Calculated properties

In3NSb2 in I-4m2 by HSE -> computed band gap 0.00 eV
SiS2 in Pnnm by HISS -> computed band gap 2.08 eV
SnGe2 in P-3m1, -1% biaxial strain in the (0001) plane by rVV10 -> computed band gap 0.00 eV
ordered In0.8Ga0.2P in I-4, -4.5% uniaxial strain along [100], other dimensions held by GGA-PBEsol -> computed band gap 0.82 eV [experiment: unstrained In0.8Ga0.2P (alloy, F-43m): band gap = 1.54 eV (single crystal, 300 K, direct, absorption)]
ordered Si0.75Ge0.25O2 in P2 by DD-RSH-CAM -> computed band gap 8.44 eV
Ba4CaO5 in I4/m by HSEsol+SOC -> computed band gap 3.29 eV
K2MgGeSe4 in I-42m by HSE -> computed band gap 2.96 eV
Mg3BeO4 in P63mc by mBEEF -> computed band gap 4.82 eV
ordered TiPdNiIn0.5Al0.5 in P-4m2 by HSE -> computed band gap 0.00 eV
Sc5Ni3 in P4/mmm by HSE -> computed band gap 0.00 eV
ZnIn3PTe4 in P1 by HSEsol -> computed band gap 1.46 eV
ordered Hf0.5Zr0.25Ti0.25N in P-6m2 by TM -> computed band gap 0.00 eV
ordered Mg0.5Cd0.5O in R3m by HSE -> computed band gap 2.16 eV
AuInSn in P4/nmm by HSE -> computed band gap 0.00 eV
C2H6Zn in P21/c by SOGGA -> computed band gap 4.33 eV
Al2PN in P4/mmm by r²SCAN -> computed band gap 0.00 eV